Computed values

crystal & symmetry & functional & result \\
\hline
Ca4CuAl3 & Pmm2 & r²SCAN & interband ε2 (0.5 eV) 47; interband ε2 (0.75 eV) 47; interband ε2 (1 eV) 30; interband ε2 (1.25 eV) 19; interband ε2 (1.5 eV) 17; interband ε2 (2 eV) 10 \\
Ti2Pd4Zn3 & C2/m & r²SCAN & interband ε2 (0.5 eV) 42; interband ε2 (0.75 eV) 44; interband ε2 (1 eV) 37; interband ε2 (1.25 eV) 38; interband ε2 (1.5 eV) 31; interband ε2 (2 eV) 24 \\
K3InCr2Cl9 & P-3m1 & r²SCAN+U+rVV10 & field gradient Vzz (In) -1.06 ×10²¹ V/m²; field gradient's asymmetry (In) 0.00; quadrupole coupling size (In) 19.7 MHz; highest NQR line (In) 3.29 MHz; field gradient Vzz (Cr) 0.00 ×10²¹ V/m² \\
TaZnAl2 & I4/mmm & r²SCAN & shear modulus 95.9 GPa; Young's modulus 235 GPa; Poisson ratio 0.23; density 7.99 g/cm³; hydrostatic bulk modulus 142 GPa; universal anisotropy index 1.3 \\
CaCuNpSe3 & Cmcm & r²SCAN & magnetisation 0.32 T \\
CaSc4Te6 & Cmcm & r²SCAN+rVV10 & computed band gap 0.00 eV \\
Ca6MgIn & I4/mmm & r²SCAN & shear modulus 14.1 GPa; Young's modulus 35.0 GPa; Poisson ratio 0.25; density 2.18 g/cm³; hydrostatic bulk modulus 22.9 GPa; universal anisotropy index 2.3 \\
Ca3Ni2Ge3 & Cmcm & r²SCAN & formation energy -0.59 eV per atom \\
Rh5Zn4Sn & P4/mmm & r²SCAN & field gradient Vzz (Sn) -3.11 ×10²¹ V/m²; field gradient's asymmetry (Sn) 0.00 \\
La4FeIn & Immm & r²SCAN & nearest neighbours (Fe–Fe) 2.34 Å; nearest neighbours (La–Fe) 2.82 Å; nearest neighbours (La–La) 3.24 Å; nearest neighbours (La–In) 3.52 Å \\
C8H10BaN2O7 & C2/c & r²SCAN+rVV10 & energy above hull 149 meV/atom; cohesive energy 4.99 eV/atom; density 2.40 g/cm³ \\
BaSrZnTe3 & Pnma & r²SCAN+rVV10 & field gradient Vzz (Ba) -4.25 ×10²¹ V/m²; field gradient's asymmetry (Ba) 0.23; quadrupole coupling size (Ba) 24.3 MHz; highest NQR line (Ba) 12.2 MHz; field gradient Vzz (Sr) -1.57 ×10²¹ V/m²; field gradient's asymmetry (Sr) 0.98 \\